Simulation summary

Sn2As2Te5 [P-3m1]
functional: LDA
remark: doubtful: it includes the strain energy of another functional's geometry
ΔH_f: -0.1 eV atom⁻¹

Ca3Sb2S4Te2 [R-3m]
functional: LDA
remark: doubtful: it includes the strain energy of another functional's geometry
ΔH_f: -1.3 eV atom⁻¹

HfTiZn [P4/nmm]
functional: PET-OMAD-S (machine-learned potential)
ΔH_f: -0.1 eV atom⁻¹

Sc4Ta4Sn3Ge [I4mm]
functional: PBEsol
ΔH_f: -0.5 eV atom⁻¹